DFT (PBEsol) predicts that RhPt₂Zn₄ (space group I4/mmm, tetragonal) has a ρ(300 K) of 8.4 uOhm cm. DFT (PBEsol) predicts that Y₃IrAg₂ (space group P3̄m1, trigonal) has a ρ(300 K) of 19.8 uOhm cm. DFT (PBEsol) gives MoNiAs (space group P-62m) a ρ(300 K) of 85.3 uOhm cm. DFT (PBEsol) predicts that Sr₂Pt₂Al (space group Immm, orthorhombic) has a ρ(300 K) of 20.4 uOhm cm. r2SCAN meta-GGA predicts that ScPdSn (space group F4̄3m, cubic) has a ρ(300 K) of 31.2 uOhm cm. r2SCAN meta-GGA gives Ti₂RhAl₃ (space group P3m1, trigonal) a ρ(300 K) of 38.9 uOhm cm. r2SCAN meta-GGA predicts that Y₂PtNi (space group P4/mmm, tetragonal) has a ρ(300 K) of 10.9 uOhm cm. Experimentally, unstrained TiNi (phase not stated) has a resistivity of 76 μΩ cm (nitinol shape memory wire, 55% Ni 45% Ti). r2SCAN meta-GGA predicts that TiNi (nitinol) (space group Pnma, orthorhombic) (on the lattice of TiIr) (remark: doubtful) has a ρ(300 K) of 141.3 uOhm cm. r2SCAN meta-GGA gives CaMgPt2Al (space group I-4m2) a ρ(300 K) of 9.6 uOhm cm. r2SCAN meta-GGA gives TaNb₃ (space group P2/m, monoclinic) a ρ(300 K) of 22.9 uOhm cm. DFT (PBEsol) predicts that Hf₂Zr₃TiN₆ (space group P6̄2m, hexagonal) has a ρ(300 K) of 18.0 uOhm cm. DFT (PBEsol) predicts that HfZrAsP (space group P6̄m2, hexagonal) has a ρ(300 K) of 23.0 uOhm cm. DFT (PBEsol) predicts that ZnRh3 (space group P-6m2) has a ρ(300 K) of 13.7 uOhm cm. DFT (PBEsol) predicts that Ta₂VMo₃ (space group P4/mmm, tetragonal) has a ρ(300 K) of 5.3 uOhm cm. DFT (PBEsol) gives BaLaHf₂O₅ (space group P4/mmm, tetragonal) a ρ(300 K) of 82.4 uOhm cm. r2SCAN meta-GGA gives Zr₂MgAl (space group Pmmm, orthorhombic) a ρ(300 K) of 36.1 uOhm cm. DFT (PBEsol) predicts that Ti₂CN (space group Pnnm, orthorhombic) has a ρ(300 K) of 50.6 uOhm cm. DFT (PBEsol) predicts that Ru₄Al₃Ge (space group Pmmm, orthorhombic) has a ρ(300 K) of 8.1 uOhm cm. DFT (PBEsol) predicts that Sr₂Rh₃Al (space group R3̄m, rhombohedral) has a ρ(300 K) of 26.7 uOhm cm. DFT (PBEsol) gives W₂Nb₂GeSi₇ (space group P4mm, tetragonal) a ρ(300 K) of 16.5 uOhm cm. r2SCAN meta-GGA predicts that AuAg2Sn (space group P4/mmm) has a ρ(300 K) of 9.6 uOhm cm. r2SCAN meta-GGA gives Lu₂AuCuGe₂ (space group P3m1, trigonal) (on the lattice of Y2AuCuGe2) (remark: doubtful) a ρ(300 K) of 92.2 uOhm cm. r2SCAN meta-GGA predicts that Nb₂PtPd (space group I4/mmm, tetragonal) (on the lattice of Nb2PtNi) has a ρ(300 K) of 9.0 uOhm cm. DFT (PBEsol) predicts that SrCaAg2 (space group Fm-3m) has a ρ(300 K) of 14.3 uOhm cm.